Calculated properties

PBEsol ΔSCF on r2SCAN+rVV10 geometries gives an S atom (in C2H5S; bonded to C, and to 2 Hf of the surface) of the adsorbed product of the step OH* + EtSH → SEt* + H2O on hydroxylated monoclinic HfO₂(1̄11) surface (2.3 terminal OH/nm², 2.3 bridging OH/nm²) (adsorption density 0.76 nm⁻²) (remark: its lab check passed, but had no case like this; the product may have lower forms) a S 2p3/2 core-electron binding energy (CEBE) from the adsorbate-free substrate's vacuum level on a scale anchored to one measured line of 166.67 eV. LAK on r2SCAN geometries gives an O atom (bonded to 3 Ga; 2.68 Å from the defect) (the lower in coupling of 2 such) at an O vacancy holding one H (charge -1; as H on metal; the missing O was bonded to 3 Ga; nearest metals Ga at 1.6 Å, Ga at 1.6 Å, Ga at 2.1 Å, Ga at 3.3 Å and Ga at 3.4 Å) in Ga₂O₃ with an amorphous structure (remark: such values missed their lab check; a learned potential made the glass; metals trap two of the electrons, and in HSE06 such forms are almost never as stable as charge +1) a ¹⁷O QCC (C_Q) of 4.36 MHz. r2SCAN ΔSCF on r2SCAN+rVV10 geometries predicts that an N atom (in N2, which has no bond to the surface; bonded to N; accepting an H bond from O; one of 2 alike) of reacted N2O (split into N2 (with no bond to the surface) and O (on Ti)) on O-terminated TiN(111) (1 ML of O on the sites of the next N layer, with H on one third of the O atoms) (adsorption density 1.08 nm⁻²) (remark: not checked against measurements; an idealized termination; other products may be lower) has an initial-state contribution to the N 1s core-level shift relative to N bonded to N in gas-phase N₂O (work function of the adsorbate-free surface added) of -0.25 eV. transition-state theory on optB88-vdW//r2SCAN+rVV10 gives dicobalt hexacarbonyl tert-butylacetylene adsorbed on amorphous SiO₂ film surface with an areal OH density of 4.1/nm² (lateral cell area: 1.45 nm²) (remark: not checked against measurements; one patch of a glass that a learned potential made; the slab has a lower form) an Arrhenius activation energy of molecular desorption at 250 °C of 1.24 eV, a log10 of the first-order rate constant for molecular desorption in s⁻¹ at 150 °C of 4.7, a log10 of the first-order rate constant for molecular desorption in s⁻¹ at 250 °C of 7.5, a log10 of the first-order rate constant for molecular desorption in s⁻¹ at 350 °C of 9.4 and a log10 of the first-order rate constant for molecular desorption in s⁻¹ at 450 °C of 10.8.